When AlFI2* ⟶ AlFI* + I* at the Al-terminated (110) facet of γ-phase TiAl is calculated with harmonic transition-state theory on rev-vdW-DF2 (remark: this method missed its lab check on barriers), the decadic logarithm of the forward rate coefficient in s⁻¹ at 200 °C is 10.7, the decadic logarithm of the forward rate coefficient in s⁻¹ at 300 °C is 11.0, the decadic logarithm of the forward rate coefficient in s⁻¹ at 400 °C is 11.2, the log10(k_rev/s⁻¹) at 300 °C, per site at unit coverages is 12.1 and the log10 of the reactive sticking coefficient at 300 °C is 0.0.